Simulation summary

| Compound | Case | Theory | Remark | Result |
|---|---|---|---|---|
| CCHCHCHC(a) → CCHCHCC(a) + H(a) on the Ru(101̄5) facet | - | r²SCAN+rVV10//rev-vdW-DF2 | not checked against measurements | reaction energy (each species adsorbed separately) 0.12 eV |
| step in which adsorbed MoCl₅ and adsorbed Si react to give adsorbed MoCl₄ and adsorbed SiCl on Mo(111) | - | rev-vdW-DF2 | this method puts whole depositions too far uphill | reaction energy (each species adsorbed separately) 0.66 eV |
| a-SiO₂ slab with 4.1 surface OH per nm² | reaction APTES → SiC9H23NO3(H)* (in which the surface's O-H bond parts, with what it took from the surface in brackets; APTES = (3-aminopropyl)triethoxysilane), in-plane cell area 1.45 nm² | ωB97M-V//r²SCAN+rVV10 | not checked against measurements; one patch of a glass that a learned potential made; the slab has a lower form | reaction energy (from the separated reactants to the adsorbed products) -1.87 eV |